Simulation summary

Crystal; Space group; Theory; Remark; net magnetic moment μ [μ_B/atom]
Sc4TiNbIn6; I4/mmm, no. 139; optB86b-vdW; doubtful; 0.0